Q: What does transition-state theory on HSE06-D3(BJ)//r2SCAN+rVV10 give for the reaction N-H* + WOCl4 → N-WOCl3* + HCl on amorphous Si$_3$N$_4$ with surface densities of 4.3 NH$_2$ and 4.3 NH per nm² (cell footprint 1.16 nm², gas pressure set to 10 Pa) (remark: not checked against measurements; its edge-sharing tetrahedra may be unusually reactive; one patch of a glass that a learned potential made; the slab has a lower form)?
A: The k$_B$ T² d ln k$_{des}$/dT for the gaseous product at 250 °C is 0.25 eV and the decadic logarithm of the rate constant for release of the gaseous product from the surface in s⁻¹ at 250 °C is 12.2.

Q: What does transition-state theory on optB88-vdW//r2SCAN+rVV10 give for the reaction [C6H4N3]* + Hf(NMe2)4 → NMe2* + [C6H4N3]Hf(NMe2)3 (Hf(NMe2)4 = tetrakis(dimethylamido)hafnium) at a full inhibitor layer of benzotriazole (bound by benzotriazole + OH* → C6H4N3* + H2O; 2.1 per nm²), less one molecule per cell, on a-SiO$_2$ (4.1 OH/nm²) (cell footprint 1.45 nm², gas pressure set to 10 Pa) (remark: not checked against measurements; one patch of a glass that a learned potential made; the reference layer relaxed to a lower form; the slab has a lower form; with estimated vibrations)?
A: The k$_B$ T² d ln k$_{des}$/dT for the gaseous product at 250 °C is 1.64 eV and the decadic logarithm of the rate constant for release of the gaseous product from the surface in s⁻¹ at 250 °C is 3.8.

Task: estimate the transition-state theory on r2SCAN+rVV10 result for the reaction [C2H5O]* + MoOCl4 → Cl* + [C2H5O]MoOCl3 at a full inhibitor layer of ethanol (bound by EtOH + OH* → C2H5O* + H2O; 5.4 per nm²), less one molecule per cell, on a-Al$_2$O$_3$ (7.2 OH/nm²) (cell footprint 1.11 nm², gas pressure set to 10 Pa) (remark: not checked against measurements; in the adsorbed product the ligand only bridges to the surface; one patch of a glass that a learned potential made; the slab has a lower form; with estimated vibrations).
Answer: k$_B$ T² d ln k$_{des}$/dT for the gaseous product at 400 °C 0.98 eV, log10 of the prefactor of desorption of the gaseous product in s⁻¹ at 400 °C 18.9 and decadic logarithm of the rate constant for release of the gaseous product from the surface in s⁻¹ at 400 °C 11.6

Q: What does transition-state theory on r2SCAN+rVV10 give for the reaction O-H* + HfCl4 → O-HfCl3* + HCl at a full inhibitor layer of trimethoxy(propyl)silane (bound by Si(nPr)(OMe)3 + H* → SiC5H13O2* + CH4O; 2.0 per nm²), less one molecule per cell, on a-TiO$_2$ (4.1 OH/nm²) (cell footprint 1.46 nm², gas pressure set to 10 Pa) (remark: not checked against measurements; one patch of a glass that a learned potential made; with estimated vibrations)?
A: The k$_B$ T² d ln k$_{des}$/dT for the gaseous product at 250 °C is 0.55 eV, the log10 of the prefactor of desorption of the gaseous product in s⁻¹ at 250 °C is 15.8 and the decadic logarithm of the rate constant for release of the gaseous product from the surface in s⁻¹ at 250 °C is 10.5.

Q: What does transition-state theory on HSE06-D3(BJ)//r2SCAN+rVV10 give for the reaction OH* + BuSH → SBu* + H2O (BuSH = butanethiol) on hydroxylated hexagonal La2O3(0001), with 10.0 OH per nm² (1.20 nm² cell, gas at 10 Pa) (remark: not checked against measurements; an upper limit; the slab has a lower form; the surface has many forms, and lower ones may exist)?
A: The k$_B$ T² d ln k$_{des}$/dT for the gaseous product at 250 °C is 0.66 eV and the decadic logarithm of the rate constant for release of the gaseous product from the surface in s⁻¹ at 250 °C is 9.9.

Task: estimate the transition-state theory on HSE06-D3(BJ)//r2SCAN+rVV10 result for the reaction O-H* + HfCpCl3 → O-HfCl3* + CpH (HfCpCl3 = trichloro(cyclopentadienyl)hafnium) at a full inhibitor layer of bis(dimethylamino)dimethylsilane (bound by SiMe2(NMe2)2 + H* → SiC4H12N* + C2H7N; 1.7 per nm²), less one molecule per cell, on a-HfO$_2$ (6.7 OH/nm²) (cell footprint 1.19 nm², gas pressure set to 10 Pa) (remark: not checked against measurements; includes a rearrangement of the surface; one patch of a glass that a learned potential made; other bonds change too; with estimated vibrations).
Answer: k$_B$ T² d ln k$_{des}$/dT for the gaseous product at 250 °C 0.88 eV and decadic logarithm of the rate constant for release of the gaseous product from the surface in s⁻¹ at 250 °C 8.3

Q: What does transition-state theory on r2SCAN+rVV10 give for the reaction O-H* + MoOF4 → O-MoOF3* + HF on hydroxylated monoclinic ZrO2(-111), with 4.5 bridging OH per nm² (1.33 nm² cell, gas at 10 Pa) (remark: not checked against measurements; other bonds change too)?
A: The k$_B$ T² d ln k$_{des}$/dT for the gaseous product at 250 °C is 0.88 eV, the log10 of the prefactor of desorption of the gaseous product in s⁻¹ at 250 °C is 15.9 and the decadic logarithm of the rate constant for release of the gaseous product from the surface in s⁻¹ at 250 °C is 7.4.

Task: estimate the transition-state theory on rev-vdW-DF2//r2SCAN+rVV10 result for the reaction O-H* + Hf(NMe2)4 → O-Hf(NMe2)3* + HNMe2 (Hf(NMe2)4 = tetrakis(dimethylamido)hafnium) at a full inhibitor layer of butanethiol (bound by BuSH + OH* → C4H9S* + H2O; 3.1 per nm²), less one molecule per cell, on amorphous Ta2O5 with 4.7 OH per nm² (1.27 nm² cell, gas at 10 Pa) (remark: not checked against measurements; an upper limit; one patch of a glass that a learned potential made; other bonds change too; the slab has a lower form; with estimated vibrations).
Answer: k$_B$ T² d ln k$_{des}$/dT for the gaseous product at 250 °C 1.44 eV and decadic logarithm of the rate constant for release of the gaseous product from the surface in s⁻¹ at 250 °C 4.4